* Bi2Cs3PmTe6 (space group C2/m, no. 12): r2SCAN+rVV10 electron effective mass 0.51 m₀
* AcInO3 (space group Pnma, no. 62): r²SCAN electron effective mass 0.36 m₀
* Bi3CoO7 (space group Ama2, no. 40): r2SCAN+U electron effective mass 1.70 m₀
* K3(SeO4)F (space group I4/mcm): r²SCAN electron effective mass 0.67 m₀
* Nb2NiOsSn2 (space group I-42d, no. 122): r²SCAN electron effective mass 0.80 m₀
* ordered CaW0.5Mo0.5O3 (space group C2/m, no. 12): r2SCAN+U electron effective mass 1.00 m₀
* C14H11O4Rb (space group C2/c, no. 15): r2SCAN+rVV10 electron effective mass 3.40 m₀
* C14H18O12S2Zn (space group P-1, no. 2): r2SCAN+rVV10 electron effective mass 4.30 m₀
* Cs2Pt3USe6 (space group Fmmm): r2SCAN+rVV10 electron effective mass 1.80 m₀
* Nb9O21(PO4) (space group C2): r²SCAN electron effective mass 1.50 m₀
* PtSe (space group P4_2/mmc, no. 131): r²SCAN electron effective mass 0.65 m₀
* MnO6TeTi (space group P-31c, no. 163): r2SCAN+U electron effective mass 1.20 m₀
* CoF6NaRh (space group P312, no. 149): r2SCAN+U electron effective mass 6.30 m₀
* Cl4Cs2F2Te (space group I4/mmm, no. 139): r2SCAN+rVV10 electron effective mass 0.88 m₀
* Na6InF12 (space group R-3): r²SCAN electron effective mass 3.80 m₀
* Cl5OOsRb2 (space group I4mm, no. 107): r2SCAN+rVV10 electron effective mass 3.60 m₀
* AgCl6Na2Pd (space group P1, no. 1): r²SCAN electron effective mass 1.60 m₀
* Li4ReO5 (space group P-1): r²SCAN electron effective mass 4.10 m₀
* K3O6RhSc2 (space group C2/m, no. 12): r²SCAN electron effective mass 5.00 m₀
* Cu2ZnSiSe2S2 (space group Fmm2): r²SCAN electron effective mass 0.20 m₀
* Al2LiN4P (space group I-42m, no. 121): r²SCAN electron effective mass 0.41 m₀
* ThI3Cl (space group C2/m): r2SCAN+rVV10 electron effective mass 10.00 m₀
* C12H15N7O2 (space group P2_1/m, no. 11): r2SCAN+rVV10 electron effective mass 12.00 m₀
* Bi2CuPdO6 (space group P21/c): r²SCAN electron effective mass 1.50 m₀
* O4SnTe (space group Pnc2, no. 30): r²SCAN electron effective mass 0.41 m₀
* AgBaGeNaS4 (space group I-4, no. 82): r²SCAN electron effective mass 0.61 m₀
* C14H14CdN4S2 (space group P2_1/c, no. 14): r2SCAN+rVV10 electron effective mass 4.00 m₀
* F11OV4 (space group C2, no. 5): r2SCAN+U electron effective mass 7.10 m₀
* Rb4AgAuSb2 (space group C2/m): r2SCAN+rVV10 electron effective mass 0.41 m₀
* NbO8RhSr4 (space group Cmmm, no. 65): r²SCAN electron effective mass 0.42 m₀
* AtBiCl2 (space group C2/m, no. 12): r2SCAN+rVV10 electron effective mass 0.55 m₀
* C12H18O2S (space group P-1, no. 2): r2SCAN+rVV10 electron effective mass 6.00 m₀